{"formula": "decomposition of SiCl4* to SiCl3* + Cl* over silicon-terminated NbSi2(10-12) with preadsorbed fluorine (16.3 atoms/nm²)", "case": "simulation cell of 1.53 nm² in the surface plane", "xc": "RPBE//rev-vdW-DF2", "remark": "the layer has a lower arrangement that the search missed; the barrier may be too high, as the path starts above the reactants' lowest state; the surface itself rearranges; counts from the reactant's rearranged layer; the top may be too high, as its layer is in a higher form than the reactant's; may include a further rebuilding of the surface", "ETS relative to the gas-phase reactant [eV]": 4.70, "change in transition-state energy from the clean surface, with both energies relative to the gas [eV]": 3.72}
{"formula": "the aqueous equilibrium [Cu(C2H3O2)2]⁻ + C2H3O2⁻ ⇌ [Cu(C2H3O2)3]²⁻", "case": "ligand, in any protonation state: acetate", "xc": "ωB97M-V/SMD//B3LYP-D4 with no outer waters", "remark": "this method missed its lab check; the method's mean absolute error on like measurements is 9.3 log units", "log stability constant (log₁₀ K) at 25 °C": -5.0, "standard reaction Gibbs energy at 25 °C [kJ mol⁻¹]": 28.6}
{"formula": "N_O-H complex near the a-SiO2/a-InGaZnO4 interface", "case": "at a depth of 1.3 Å in amorphous InGaZnO4 from interface 1", "xc": "HSE", "remark": "one site in one model; the glass itself may hold the carrier; the passivant doesn't stay bonded at the defect; includes a wider rearrangement of the stack; an unsure charge correction; this method missed its lab check", "ε(+6/0) − E_VBM, a-InGaZnO4 [eV]": 2.03}
{"formula": "the reaction SiH3N(CH3)2* → N(CH3)2* + SiH3* on Ru/Si-terminated CsCl-type RuSi(110) precovered with 7.2 Cl per nm²", "case": "0.97 nm² cell", "xc": "harmonic transition-state theory on RPBE//rev-vdW-DF2", "remark": "the surface itself rearranges; the layer rearranges into a higher form than its reference, and a lower one may exist; the barrier may be too high, as the path starts above the reactants' lowest state; only an estimate, as no saddle converged; may be too fast, as any rise to the separated fragments isn't counted; the reactant is unbound in this method, so this means little", "log10 of the forward rate coefficient in s⁻¹ at 200 °C": -27.0, "log10 of the forward rate coefficient in s⁻¹ at 300 °C": -20.4, "log10 of the forward rate coefficient in s⁻¹ at 400 °C": -15.7}
{"formula": "a-InGaZnO (In:Ga:Zn = 2:3:1)", "case": "O atom (bonded to 3 In and 1 Zn; 3.36 Å from the defect) at interstitial H (charge +1; as a hydroxyl; nearest metals Zn at 2.5 Å, Ga at 2.6 Å, In at 2.6 Å, In at 2.7 Å and In at 2.7 Å)", "xc": "LAK on r2SCAN geometries", "remark": "such values missed their lab check; a learned potential made the glass", "C_Q(¹⁷O) [MHz]": -2.33}
{"formula": "TiSi", "sg": "Pnma", "case": "Re migration by the interstitial mechanism, axes b < c < a", "xc": "PBEsol on r2SCAN geometries", "remark": "not checked against measurements", "Em along [010] [eV]": 1.10, "migration barrier in all three dimensions [eV]": 1.58, "dissolution energy of Re at the rate-limiting saddle point (reference: bulk rhenium) [eV]": 6.14, "energy cost of the true interstitial over the most stable form, where it replaces a host atom on its site [eV]": 0.26, "interstitial migration energy Em along a path that never takes a substitutional site [eV]": 0.84}
{"formula": "amorphous In-Ga-Zn oxide (In:Ga:Zn = 2:1:1)", "case": "O atom (neighbours Ga at 1.93 Å (which has 5 O), Zn at 1.98 Å (4 O), In at 2.25 Å (5 O), In at 2.37 Å (5 O); 2.55 Å from the defect) at an O vacancy (charge 0; the missing O was bonded to 1 In, 1 Ga and 1 Zn; nearest metals Ga at 1.4 Å, In at 1.8 Å, Zn at 2.0 Å, In at 3.6 Å and In at 3.8 Å), 1 eV broadening, energy scale calibrated to ZnO's measured peak", "xc": "LAK with a full core hole on r2SCAN geometries", "remark": "such values missed their lab check; a learned potential made the glass", "O K-edge absorption onset at a cross section of 0.25 Mb [eV]": 531.48, "O K-edge XAS intensity-weighted average energy (IWAE, 528–548 eV) [eV]": 538.53, "energy of the 1st of 4 peaks in the oxygen K-edge X-ray absorption spectrum [eV]": 533.5, "position of the 2nd of 4 oxygen K-edge absorption peaks [eV]": 536.7, "energy of the 3rd of 4 absorption maxima at the oxygen K edge [eV]": 540.5, "O K-edge XANES peak energy (peak 4 of 4) [eV]": 543.5}
{"formula": "aqueous ligand substitution [Zr(OH)4(H2O)2] + C3H7NO2 → [Zr(C3H7NO2)(OH)4(H2O)] + H2O", "case": "ligand, in any protonation state: β-alaninate", "xc": "DLPNO-CCSD(T)/CBS//B3LYP-D4 plus ωB97M-V/SMD solvation with no outer waters", "remark": "not checked against measurements, and ωB97M-V/SMD's mean absolute error on binding constants is 9.3 log units", "common logarithm of the reaction equilibrium constant at 25 °C": 3.5}
{"formula": "tetragonal strontium titanate", "sg": "I4/mcm", "case": "silver-for-titanium substitution (AgTi), charge 0, spin 1/2, about C1 symmetry, nucleus: O with 1 Ag at 1.97 Å, 1 Ti at 2.03 Å and 3 Sr at 2.60 to 2.77 Å, 1.97 Å from the atom with the most spin", "xc": "r2SCAN on HSE06 geometries", "remark": "this charge is never the stable one; some of the distortion may be the host's own", "e²qQ/h for ¹⁷O [MHz]": -9.02, "Voronoi spin population of the atom [electrons]": 0.038}
{"formula": "ferroelectric LiTaO3", "sg": "R3c", "case": "In on Ta's site", "xc": "r²SCAN", "displacement of In from the lattice site in charge state +2 [Å]": 0.28}
{"formula": "α-cristobalite SiO2(101) with 4.9 single silanols per nm²", "case": "band of the rock of CH3 bonded to Si (mixed with the motion of the slab's own bonds; the 3rd highest in wavenumber of 3 such; one mode per cell) at the reacting site after the step O-H* + SiMe3(NMe2) → O-SiMe3* + HNMe2, 1.6 nm² cell", "xc": "GGA-PBEsol", "remark": "not checked against measurements; the product may have lower forms; less sure, as it couples to atoms that were held; rough, from few k-points", "total in-plane IR intensity per cell (both components added) [km/mol]": 32}
{"formula": "cubic indium phosphide", "sg": "F-43m", "case": "ruthenium-for-indium substitution (RuIn), ground-state configuration in each charge state", "xc": "HSE", "charge-state +1 relaxation volume, Fermi level pinned to the valence band edge [Å3]": -16.1, "V_rel (q = +1, EF = CBM) [Å3]": -2.0, "slope of defect formation energy vs. (001) biaxial tensile strain, charge state +1, Fermi level at VBM [meV/%]": 65, "slope of defect formation energy vs. tensile strain, uniaxial stress along [110], charge +1, Fermi level at the valence band edge [meV/%]": 32}